Simulation summary

TiCu3P2 (space group P4/nmm) by r2SCAN+rVV10 -> formation energy from the elements -0.4 eV per atom
BaY$_{2}$TiO$_{6}$ (space group Pnma) by DFT (r2SCAN) -> atomic volume 15 Å3/atom
Ta2WO7 (space group P21) by r2SCAN+rVV10 -> computed smallest direct band-gap energy E$_{g}$,dir 0.61 eV
CaFeIn3O4 (space group C2/m) by DFT (r2SCAN) -> formation energy from the elements -1.7 eV per atom